Calculated properties

Q: What does SevenNet-0 (machine-learned potential) give for TiSi5C6 (P3m1)?
A: The volume is 10.9 Å³ per atom.